alpha-quartz GeO2 (P3121), Er on Ge's site
functional: hybrid DFT (HSE06)
remark: this charge state isn't settled
distance from the Er atom to its nearest neighbour, O (charge -1): 2.09 Å
displacement of the Er atom from the lattice site (charge -1): 0.23 Å